Simulation summary

At the rev-vdW-DF2 level, subsurface B_i beneath Al/Co-terminated CoAl(110) (1.5 B/nm², most stable site at a depth of 2.15–4.3 Å) (remark: a whole plane shifted sideways, so it may depend on the slab's size) shows a B z-coordinate relative to the top atoms of the clean slab (positive towards vacuum) of -3.04 Å, a nearest-neighbor B–Co distance of 1.92 Å, a nearest-neighbor B–Al distance of 1.97 Å and a Bader charge of the boron atom of -1.08 e.

According to rev-vdW-DF2, the transition state for diffusion of B into the Ru(10-11) surface (1.5 B atoms/nm², between its most stable site up to 2.15 Å deep and that 2.15 to 4.3 Å deep) has a B z-coordinate relative to the top atoms of the clean slab (positive towards vacuum) of -2.58 Å, a nearest-neighbor B–Ru distance of 1.90 Å and a Bader charge of the boron atom of 0.54 e.